First-principles data

DFT-r2SCAN run on rutile tin dioxide in P4_2/mnm, #136, Pt interstitial (Pt_{i}) (remark: the spin is unsure; a lower state may be missing) finished: unpaired electrons (charge +4) = 0.0, unpaired electrons (charge +3) = 1, unpaired electrons (charge +2) = 0.0, local moment on the Pt atom (charge +3, in its PAW sphere) = 0.55 μB